Computed values

r²SCAN+rVV10 shifted to the HSE06 gap gives orthorhombic FrNa5As2 (francium sodium arsenide) [Immm, No. 71] a long-wavelength limit of the optical refractive index n_∞ of 2.84, an ε_∞ of 8.08, a real refractive index (589 nm) of 3.05, a long-wavelength birefringence of 0.075, a birefringence at a wavelength of 589 nm of 0.708 and a direct optical absorption onset E_onset at 1 μm⁻¹ of 0.45 eV. r²SCAN+U+rVV10 shifted to the HSE06 gap predicts that trigonal Na3MoCl6 (sodium hexachloromolybdate(III)) [P-31c, No. 163] has a long-wavelength limit of the optical refractive index n_∞ of 1.74, an ε_∞ of 3.04, a real refractive index (589 nm) of 1.78, a long-wavelength birefringence of 0.013, a birefringence at a wavelength of 589 nm of 0.015 and an Abbe no. of 29. When it is measured, the refractive index is 1.646 (single crystal, least principal value, grain section value). r²SCAN shifted to the HSE06 gap + SOC predicts that orthorhombic La2BiCuSe5 (lanthanum bismuth copper selenide) [Cmc21, No. 36] has a long-wavelength limit of the optical refractive index n_∞ of 3.62, an ε_∞ of 13.1, a real refractive index (589 nm) of 4.11, a long-wavelength birefringence of 0.144, a birefringence at a wavelength of 589 nm of 0.324 and a direct optical absorption onset E_onset at 1 μm⁻¹ of 0.85 eV. r²SCAN+rVV10 shifted to the HSE06 gap predicts that trigonal RbAuGa2Br8 (rubidium gold gallium bromide) [P-3, No. 147] has a long-wavelength limit of the optical refractive index n_∞ of 1.95, an ε_∞ of 3.79, a real refractive index (589 nm) of 2.01, a long-wavelength birefringence of 0.006, a birefringence at a wavelength of 589 nm of 0.006 and a direct optical absorption onset E_onset at 1 μm⁻¹ of 3.37 eV. r²SCAN+rVV10 shifted to the HSE06 gap gives Tl2ZrI4Br2 [C2/m] a long-wavelength limit of the optical refractive index n_∞ of 2.34, an ε_∞ of 5.47, a real refractive index (589 nm) of 2.54, a long-wavelength birefringence of 0.093, a birefringence at a wavelength of 589 nm of 0.149 and a direct optical absorption onset E_onset at 1 μm⁻¹ of 2.80 eV. r²SCAN shifted to the HSE06 gap predicts that BaScF5 [Immm] has a long-wavelength limit of the optical refractive index n_∞ of 1.42, an ε_∞ of 2.02, a real refractive index (589 nm) of 1.43, a long-wavelength birefringence of 0.024, a birefringence at a wavelength of 589 nm of 0.025 and an Abbe no. of 84. r²SCAN shifted to the HSE06 gap gives orthorhombic Ca2SnO4 (calcium orthostannate) [Cmce, No. 64] a long-wavelength limit of the optical refractive index n_∞ of 1.85, an ε_∞ of 3.42, a real refractive index (589 nm) of 1.88, a long-wavelength birefringence of 0.048, a birefringence at a wavelength of 589 nm of 0.049 and an Abbe no. of 40. r²SCAN+rVV10 shifted to the HSE06 gap gives monoclinic LaGa2Br5 (lanthanum gallium bromide) [C2/c, No. 15] a long-wavelength limit of the optical refractive index n_∞ of 2.11, an ε_∞ of 4.45, a real refractive index (589 nm) of 2.22, a long-wavelength birefringence of 0.068, a birefringence at a wavelength of 589 nm of 0.118 and an Abbe no. of 12. r²SCAN+rVV10 shifted to the HSE06 gap predicts that triclinic Mo3Te2Se7Br10 [P-1, No. 2] has a long-wavelength limit of the optical refractive index n_∞ of 2.52, an ε_∞ of 6.33, a real refractive index (589 nm) of 2.77, a long-wavelength birefringence of 0.088, a birefringence at a wavelength of 589 nm of 0.141 and a direct optical absorption onset E_onset at 1 μm⁻¹ of 2.48 eV. r²SCAN+rVV10 shifted to the HSE06 gap predicts that Ba5P8 [C2/m] has a long-wavelength limit of the optical refractive index n_∞ of 2.91, an ε_∞ of 8.49, a real refractive index (589 nm) of 3.41, a long-wavelength birefringence of 0.019, a birefringence at a wavelength of 589 nm of 0.159 and a direct optical absorption onset E_onset at 1 μm⁻¹ of 1.68 eV. r²SCAN+rVV10 shifted to the HSE06 gap gives monoclinic C16H14CaO8 [C2/c, No. 15] a long-wavelength limit of the optical refractive index n_∞ of 1.72, an ε_∞ of 2.97, a real refractive index (589 nm) of 1.77, a long-wavelength birefringence of 0.321, a birefringence at a wavelength of 589 nm of 0.363 and an Abbe no. of 20. r²SCAN+rVV10 shifted to the HSE06 gap predicts that triclinic H3O5Re [P-1, No. 2] has a long-wavelength limit of the optical refractive index n_∞ of 1.86, an ε_∞ of 3.46, a real refractive index (589 nm) of 1.90, a long-wavelength birefringence of 0.052, a birefringence at a wavelength of 589 nm of 0.055 and an Abbe no. of 30.